HfZrN (Cmmm), (310) surface | r2SCAN | surface energy 1.98 J m-2
ZrSn3O8 (No. 47) | r2SCAN, quasi-harmonic to first order | r2SCAN-calculated average linear thermal expansivity at T = 300 K 3.4 ppm/°C | mean α_L (r²SCAN, 300–1000 K) 4.6 ppm/°C | thermodynamic Gruneisen parameter γ_th at T = 300 K from the r2SCAN meta-GGA 0.80 | r2SCAN thermal pressure coefficient at 300 K 2.01 MPa/K
Be4S5 (No. 15) | r2SCAN | bulk modulus 88 GPa
HfZr7O12S4 (P21) | r2SCAN | volume 12.6 Å³/atom
LiRu7Rh4 (P3m1) | r2SCAN | heat of formation -0.01 eV atom⁻¹
Cs3BaBiZrTe3 (No. 14) | r2SCAN | heat of formation -1.20 eV atom⁻¹
BeGeN2 (No. 115), carriers: electrons | a thermal average over PBEsol's bands (fitted to HSE06's, with spin-orbit coupling) | electron conductivity mass m*_c from the HSE06 band structure 0.379 m0
ordered Hf0.5Zr0.5N (10-14) surface (No. 166) | r2SCAN | surface energy 1.62 J m-2
ZnAl2SnP4 (No. 121) | r2SCAN | G-modulus 47 GPa | modulus of elasticity in tension 119 GPa
GaSe (P-3m1) | r2SCAN with independent particles and HSE06's gap, at long wavelengths | independent-particle birefringence Δn in the long-wavelength limit 0.025 | n(0) (IPA) 2.73; vs lab value: GaSe (phase not stated): size of the birefringence 0.35 (at 1000 nm, approximate value), refractive index 2.94 (at 589 nm)
SiTeS (P21/c) | optB86b-vdW | heat of formation -0.31 eV atom⁻¹
PtVF8 (Pmna) | r2SCAN+U+rVV10 | bulk modulus 42 GPa
V6PdBe (No. 200) | r2SCAN | G-modulus 85 GPa | modulus of elasticity in tension 216 GPa
GeSbTe3 (No. 160) | r2SCAN+D4 | volume 30.3 Å³/atom
Pb3Hf2S7 (No. 36) | r2SCAN+rVV10 | volume 24.4 Å³/atom
reidite (zirconium orthosilicate) | HSE06 | calculated direct band gap 6.14 eV | theoretical density 5.19 g/cm3; vs lab value: density 5.19 g/cm³ (scheelite type)
Sn2TaSe2 (No. 194) | rev-vdW-DF2 | heat of formation -0.48 eV atom⁻¹
ScAlBr6 (No. 146) | r2SCAN+rVV10 | theoretical density 4.02 g/cm3 | formation energy with respect to competing phases 10 meV per atom | cohesive energy 3.70 eV atom⁻¹
CuScTe2 (No. 156) | r2SCAN | theoretical density 5.82 g/cm3 | formation energy with respect to competing phases 32 meV per atom | cohesive energy 4.01 eV atom⁻¹
molybdic oxide-II (No. 11) | PBEsol, with the gap widened to HSE06's | high-frequency dielectric constant with the band gap corrected to the HSE06 value 4.8 | total (electronic + ionic) dielectric constant with the gap shifted to that of HSE06 15.0
Na2As (No. 189) | r2SCAN | minimum ħω_p over polarizations 0.45 eV | second-highest principal plasma energy divided by the highest 0.06 | solar absorptance α_s (flat surface) 57 % | luminous transmittance in daylight (10 nm film) 86 % | −ε_1/ε_2 at 555 nm 0.00 | spectral reflectance at 555 nm 47 %
CdSiSe2S (No. 20) | r2SCAN | theoretical density 4.12 g/cm3 | formation energy with respect to competing phases 28 meV per atom | cohesive energy 3.41 eV atom⁻¹
Rb8In27Sb19 (R3) | HSE06 | calculated electronic band gap 0.37 eV
Sr2Pb (No. 194) | r2SCAN with spin-orbit coupling | E_inv (r2SCAN, negative for inverted bands) -1.23 eV